| compound | symmetry | system | functional | remark | principal ¹¹B hyperfine coupling constant of smallest magnitude [MHz] | intermediate-magnitude principal value of the ¹¹B hyperfine tensor [MHz] | ¹¹B hyperfine tensor eigenvalue of largest magnitude [MHz] | part of the ¹¹B hyperfine constant a$_{iso}$ due to core-electron spin polarization [MHz] |
|---|---|---|---|---|---|---|---|---|
| 4H-SiC | - | ($\mathrm{B_{C}}$–$\mathrm{F_{i}}$) defect complex, 4H polytype, charge +1, spin 1/2, on the quasi-cubic site of C, about Cs symmetry, nucleus: B with 1 F at 1.43 Å and 3 Si at 1.92 to 2.08 Å, part of the defect and with the most spin | HSE06 | in a test radical the isotropic part was over 25% off the all-electron value | -13.4 | -16.4 | 73.7 | -38.0 |
| low quartz (SiO$_{2}$) | - | ($\mathrm{B_{Si}}$–$\mathrm{N_{O}}$) defect complex, charge -1, spin 1/2, about C1 symmetry, nucleus: B with 3 O at 1.47 Å and 1 N at 1.53 Å, part of the defect, 1.53 Å from the atom with the most spin | HSE06 | in a test radical the isotropic part was over 25% off the all-electron value | -16.4 | -24.0 | -26.3 | 1.97 |
| β-Si$_{3}$N$_{4}$ | P6$_{3}$/m | ($\mathrm{B_{Si}}$–$\mathrm{O_{N}}$) defect complex, charge -1, spin 1/2, on the N site with 3 Si at a mean 1.74 Å, about C1 symmetry, nucleus: B with 3 N at 1.52 to 1.55 Å and 1 Si at 2.27 Å, part of the defect and with the most spin | HSE06 | this charge is never the stable one; in a test radical the isotropic part was over 25% off the all-electron value | 41.1 | 41.4 | 152 | -52.8 |
| c-BN | - | $\mathrm{V_{B}}$, charge -1, spin 1, about Cs symmetry, nucleus: B with 4 N at 1.49 to 1.58 Å, 3.06 Å from the atom with the most spin | HSE06 | in a test radical the isotropic part was over 25% off the all-electron value | -4.53 | -6.77 | -7.32 | 0.69 |